With HSEsol, we obtain for Li3NiCoMnO6 (C2) a lattice constant a of 4.901 Å, a b-axis length of 8.465 Å, a c lattice constant of 4.961 Å and a β of 109.36 °.
Calculations on Eu1 Ge3 Ir1 (I4mm) with PBE+D3 yield a single-crystal elastic constant C33 of 170 GPa, a single-crystal elastic constant C44 of 41.4 GPa and a single-crystal elastic constant C66 of 44.5 GPa.